Computed values

Task: estimate the HSE06 result for V_O defect in the interface region of a-ZrO2 on a-Al2O3 (d = 2.0 Å from interface 1 into a-ZrO2, local coordination 3 × Zr) (remark: one site in one model; the glass itself may hold the carrier; not converged with the cell's size; this method missed its lab check).
Answer: thermodynamic transition level ε(0/-1) relative to the valence band maximum of amorphous ZrO2 4.59 eV, separation between the amorphous ZrO2 conduction-band edge and the 0/-1 trap level, EC − Et 0.48 eV, thermodynamic transition level ε(0/-1) relative to the valence band maximum of amorphous Al2O3 4.63 eV and separation between the amorphous Al2O3 conduction-band edge and the 0/-1 trap level, EC − Et 0.81 eV